Q: What does GGA-PBEsol give for K2SeI4 (I4/mmm) (+3.38% shear strain between [001] and [110])?
A: The strain energy is 0.594 meV per atom and the shear stress σ_s is 0.136 GPa.

Q: What does GGA-PBEsol give for AsB3O6 (C2)?
A: The bulk modulus B is 54 GPa.

Task: estimate the GGA-PBEsol result for InPS2Se2 (C2).
Answer: minimum optical phonon frequency ω_min at the Γ point (imaginary modes negative) 49.63 1/cm, average ε_∞ 6.973 and static refractive index n(0) averaged over directions 2.641

Task: estimate the PET-MAD-S 1.6 (machine-learned potential) result for TaMo2 (Fd-3m).
Answer: V/N 16.5 A^3/atom

Task: estimate the PET-OMat-S (machine-learned potential) result for MgAu2Al (P6_3/mmc).
Answer: V/N 18.3 A^3/atom

Task: estimate the r²SCAN result for MgMoPt6 (P4/mmm).
Answer: lattice parameter a 3.933 angstrom, cell length c 7.866 angstrom, crystal density 17.62 g/cm³ and mean NN distance 2.753 angstrom

Task: estimate the HSE12 result for InSb3N2As2 (P3m1) (remark: doubtful: it relaxed to a cell whose proportions differ from the given one's by over 8%; without LO-TO splitting).
Answer: highest phonon wavenumber at q = 0 (without LO–TO splitting) 577 1/cm

Task: estimate the r²SCAN result for Sc2PbHfO6 (R3).
Answer: crystal density 7.290 g/cm³, mean NN distance 2.099 angstrom, lattice parameter a 5.549 angstrom, cell length c 14.65 angstrom and average nearest-neighbor distance at the 6-coordinate Hf site 2.107 angstrom

Q: What does HSE06 give for Cd5ZnS4Te2 (Cm)?
A: The mean separation ⟨d⟩ between sulfur and its 4 closest neighbors is 2.562 angstrom.

Q: What does r²SCAN give for Ti3W3Al2C4 (P3m1)?
A: The DOS within ~0.4 eV of E_F is 0.369 states/eV per atom.

Q: What does r²SCAN give for WCuIrRh (I-4m2)?
A: The formation energy is -0.19 eV atom⁻¹.

Q: What does r²SCAN+rVV10 give for SrLa2O4 (Cmcm)?
A: The theoretical energy band gap is 3.07 eV.

Task: estimate the HSE06 result for Cs2CdGeCl6 (Fm-3m).
Answer: theoretical E_g (direct) 3.538 eV

Q: What does PBEsol+D3 give for ordered Mg0.4Zn0.6S (R3m) (+2.25% shear strain between [1-100] and [11-20])?
A: The strain energy is 0.829 meV per atom and the shear stress σ_s is 0.574 GPa.

Task: estimate the GGA-PBEsol result for LiCuInGaTe4 (I-4) (remark: doubtful).
Answer: average ε_∞ 10.62 and static refractive index n(0) averaged over directions 3.259

Task: estimate the r²SCAN+D3(BJ)-ATM+SOC result for GaP2 (Pa-3).
Answer: theoretical energy band gap 0.00 eV